Compound; Symmetry; System; Functional; Remark; Result
bare (010)-oriented β-Ga2O3 surface; -; "O atom (in ClMoO2; bonded to Mo) of the adsorbed product of the step MoO2Cl2 → MoO2Cl* + Cl*, adsorbed at an areal density of 0.73/nm²"; PBEsol ΔSCF on r2SCAN+rVV10 geometries; "its lab check passed, but had no case like this; the surface is metastable, as it has a lower form; the product may have lower forms; less sure, as electrons probably drifted into a level that the hole pulls down"; "core-level O 1s binding energy (from the vacuum level of the adsorbate-free surface, calibrated to one measured line) 537.34 eV; core-level O 1s binding-energy shift (relative to the substrate's own line) 0.92 eV"
hole-induced peroxide defect (self-trapped holes, net charge +2) in amorphous In-Ga-Zn oxide of atomic ratio In:Ga:Zn = 3:2:1; -; within a few Å of a VBM O site, initial bond lengths: O–Zn 1.89 and 1.95 Å, O–In 2.00 Å; DD-PBE0; "a learned potential made the glass; not checked against measurements, and a related check on crystals missed; a single hole may be bound too weakly; one site in one model; a lower form of another sort isn't counted"; effective correlation energy U -0.95 eV
the gas-phase dissociative ionization e⁻ + Ta(NEt)F3 → Ta(NEt)F2⁺ + F + 2 e⁻; -; -; ωB97M-V//ωB97X-D3(BJ); not checked against measurements; thermochemical threshold energy at 0 K 14.45 eV
amorphous In-Ga-Zn-O (In:Ga:Zn = 1:2:1); -; metal with a share of the trapped electrons at an O vacancy (charge 0); LAK ΔSCF on r2SCAN geometries; "not checked against measurements; a learned potential made the glass; some sites include a lasting rearrangement of the glass"; "core-level In 3d binding-energy shift (relative to its element's mean in the defect-free film, highest of 11 sites where that is In) 0.14 eV; scatter (1σ) of the core-level In 3d binding-energy shift (over 11 sites where that is In) 0.34 eV; core-level In 3d binding-energy shift (relative to its element's mean in the defect-free film, mean over the 7 sites where it's bonded to 4 O) -0.36 eV; core-level In 3d binding-energy shift (relative to its element's mean in the defect-free film, mean over the 3 sites where it's bonded to 5 O) -0.48 eV"
Si(100)-(2×1) with two H per dimer, one on each dimer atom; -; reaction Si-H* + HfCp2Cl2 → Si-Hf(C5H5)Cl2* + CpH (HfCp2Cl2 = dichlorobis(cyclopentadienyl)hafnium), 1.18 nm² periodic slab, gas held at 10 Pa; transition-state theory on HSE06-D3(BJ)//r2SCAN+rVV10; "r2SCAN+rVV10 missed its lab check on sticking probabilities; with estimated vibrations"; log10 of the rate constant of the reaction from the adsorbed state in s⁻¹ (250 °C) -7.8
gas-phase oxidative addition Ru(cod)(CO)2 + SiH4 → RuH(SiH3)(cod)(CO)2; -; cod: 1,5-cyclooctadiene; PBE0-D3(BJ)//ωB97X-D3(BJ); "the same calculation in ωB97M-V missed its lab check on transition metals' reaction enthalpies; the path may end in a higher isomer of the product"; reaction enthalpy at 298 K -123.9 kJ/mol
gaseous Mo(O2CH); -; name: (formato)molybdenum; PBE0-D3(BJ)//ωB97X-D3(BJ); not checked against measurements; "vertical ionization energy 7.59 eV; adiabatic ionization energy 6.78 eV; vertical electron affinity 0.75 eV"
gas-phase dissociative ionization e⁻ + Zr(NMe2)(OH)3 → Zr(NMe2)(OH)2⁺ + OH + 2 e⁻; -; -; B2GP-PLYP-D3(BJ)//ωB97X-D3(BJ); not checked against measurements; thermochemical threshold energy at 0 K 11.19 eV
amorphous gallium zinc oxide (Ga:Zn = 2:1 in atomic ratio) with interstitial oxygen; -; site with a peroxide configuration at q = 0, O–Ga and O–Zn bonds of 1.89 and 2.22 Å on one O and 1.86 and 2.05 Å on the other, respectively; DD-PBE0; "a learned potential made the glass; not checked against measurements, and a related check on crystals missed; a single hole may be bound too weakly; one site in one model"; "transition level below conduction band (0/-1) 1.86 eV; transition level below conduction band (-1/-2) 2.55 eV; transition level above valence band (0/-1) 2.79 eV; transition level above valence band (-1/-2) 2.11 eV"
wurtzite GaN with Gd on 4.17% of the cation sites; -; stress-free, one quasi-random Ga46Gd2N48 cell; r2SCAN+rVV10; not checked against measurements; electromechanical coupling kt² 2.1 %
clean Mo(100) surface after uptake of 1.3 N atoms/nm²; -; 0.79 nm^2 surface supercell; r2SCAN+rVV10; r2SCAN+rVV10's magnetism here may be an artefact; "mean Bader charge before the modification (surface Mo bonded to 1 N of the added atoms) -0.07 e; mean Bader charge after the modification (surface Mo bonded to 1 N of the added atoms) 0.25 e; mean length of the intact back bonds to Mo before the modification (surface Mo bonded to 1 N of the added atoms) 2.709 Å; mean length of the intact back bonds to Mo after the modification (surface Mo bonded to 1 N of the added atoms) 2.763 Å"
monoclinic HfO2; P21/c; As on O's site, on the O site with 3 Hf neighbours at a mean 2.08 Å, net spin 1 μB at charge +2 and 0 μB at charge +1, in a metastable form at charge +1; hybrid DFT (HSE06); "it has rearranged away from the named sites; one charge is never the lowest (negative U); such values missed their lab check"; "relaxation energy (charge +2, from the geometry of charge +1) 0.91 eV; Huang Rhys factor (charge +2, from the geometry of charge +1) 23; effective phonon energy (charge +2, along the +2/+1 configuration coordinate) 33 meV; relaxation energy (charge +1, from the geometry of charge +2) 0.94 eV; Huang Rhys factor (charge +1, from the geometry of charge +2) 23; effective phonon energy (charge +1, along the +2/+1 configuration coordinate) 33 meV"
melt-quenched amorphous InGaZnO4 (quench rate 3 K/ps); -; "O atom (bonded to 2 Ga and 2 Zn; 2.78 Å from the defect) at an O vacancy holding two H (charge +2; as one H on metal and a hydroxyl; the missing O was bonded to 1 In, 1 Ga and 2 Zn; nearest metals Ga at 1.9 Å, Zn at 2.1 Å, Zn at 2.5 Å, In at 2.6 Å and Ga at 3.5 Å)"; DFT (r2SCAN); "not checked against measurements; a learned potential made the glass; includes a lasting rearrangement of the glass; without the cell's charged background, about 0.2 eV higher per unit of positive charge; with the core hole its sign may differ"; "initial-state O 1s binding-energy shift (relative to its element's mean in the defect-free film) -0.41 eV; initial-state O 1s binding-energy shift (relative to the same atom without the defect) 0.34 eV"
gas-phase dissociative electron attachment e⁻ + CuF(dmap) → CuF⁻ + dmap; -; dmap: 1-dimethylamino-2-propoxo; r2SCAN-D4//ωB97X-D3(BJ); not checked against measurements; thermochemical threshold energy at 0 K 2.07 eV
gaseous ZrCl2(OtBu)⁺; -; singlet, cation of: (tert-butoxo)dichlorozirconium; ωB97X-D3(BJ); -; zero-point energy 3.514 eV
a free-standing (10-11) film of 6 cation layers cut from hexagonal (P-3m1) La2O3; -; indexed on a 3.9 × 3.9 × 6.1 Å cell, bare; HSE06 on r2SCAN+rVV10 geometries; "not checked against measurements; the k-mesh can miss a band edge"; electron affinity (from the bulk band edge, mean of both faces) -2.58 eV
Si–O bond cleavage in Si(OH)F2-OH by HF with H3O⁺ in aqueous solution; -; 3 more waters included explicitly, 1 mol dm⁻³ etchant with its components already associated, proceeds associatively; ωB97M-V/SMD//B3LYP-D4; this method missed its lab check; electronic energy of the product complex relative to the separated reactants -66.9 kJ/mol
Ga-doped tetragonal (P42/nmc) Hf0.5Zr0.5O2 with Ga on 12.5% of cation sites and compensating vacancies on 3.12% of O sites; -; 0% biaxial strain relative to the polar phase's (111) plane, lowest-energy orientation for this phase, one Hf14Zr14Ga4O62 SQS cell; r2SCAN+rVV10; the tetragonal cell is distorted, and is tetragonal only on average; "effective coordination number of O 3.2; mean bond length of O 2.106 Å"
oxygen-vacancy–hydrogen complex near the interface of an amorphous Al2O3 film on amorphous InGaZnO4; -; 0.4 Å from interface 2 on the amorphous Al2O3 side; hybrid DFT (HSE06); "one site in one model; includes a wider rearrangement of the stack; not checked against measurements"; binding energy (positive if bound) relative to a free H atom (charge +1 before and after) 3.65 eV
SiO2 layer on Si(001) (model no. 2); -; Si dangling bond (backed by three Si, a centre of the Pb family) near the interface, 1.2 Å into the Si from interface 2, total charge 0, reaction: Si-H + HF → Si-F + H2; RPBE; "one path at one site in one model; not checked against measurements"; forward barrier 1.45 eV
polar o-HfO2 co-doped on the cation sublattice with Gd (12.5%) and Nb (12.5%); -; zero stress, single Hf24Gd4Nb4O64 SQS, homogeneous polarization switching via the tetragonal phase; HSE06 on r2SCAN+rVV10 geometries; 4f levels left out; calculated band gap (at the transition state) 4.69 eV
Te_Se in free-standing monolayer 1T-PtSe2; -; -; rev-vdW-DF2; not checked against measurements; formation energy when neutral (from solid Te and solid Se) 0.16 eV
the reaction AlH(CH3)2I* → AlH(CH3)I* + CH3* on Al/Sc-terminated Al3Sc(111); -; -; optB88-vdW//rev-vdW-DF2; this method puts whole depositions too far uphill; reaction energy (each species adsorbed separately) 0.01 eV
alpha-cristobalite SiO2 (101) surface, single silanol coverage 4.9 /nm²; -; reaction O-H* + YCp3 → O-Y(C5H5)2* + CpH (first ligand exchange), periodic surface cell, 1.63 nm²; r2SCAN+rVV10; -; "H-C distance at the transition state (a bond that the reaction forms) 1.34 Å; Y-O distance at the transition state (a bond that the reaction forms) 2.28 Å; O-H distance at the transition state (a bond that the reaction breaks) 1.31 Å; Y-C distance at the transition state (a bond that the reaction breaks, shortest of 5) 2.80 Å; Y-C distance at the transition state (a bond that the reaction breaks, longest of 5) 2.94 Å; lower bound on the transition state's imaginary frequency 1049 cm-1"